DFT results

Compound	Symmetry	lab value	Method	Remark	Calculated band gap Eg [eV]
Cu5GeO4	P21/c, monoclinic	-	HSE	-	1.59
Cd2AsCl2	P21/c	-	HSE	-	1.91
La18Mn8ZnSb36	C2, monoclinic	-	r²SCAN	-	0.00
In2AlP3	I-4m2, tetragonal	-	HSE	-	2.12
Ba8Ti3Nb4O24	P3m1	-	HSE	-	3.57
Zn2GaO2N	Cmc21	-	HSE	-	2.61
TbCoC2	Amm2, orthorhombic	-	r²SCAN	4f levels left out	0.00
ordered Mg0.75Cd0.25Se	Pmn21, orthorhombic	-	HSE	-	3.14
8H-zinc sulphide	-	band gap = 3.83 eV (8H)	G0W0 with spin-orbit coupling	-	3.73
Ca2Pd2Al	C2/c	-	r²SCAN	-	0.00
aluminium tantalate	P2/c, monoclinic	-	HSE	-	5.29
ordered HgTe0.25S0.75	Pmn21, orthorhombic	-	r²SCANh	-	0.22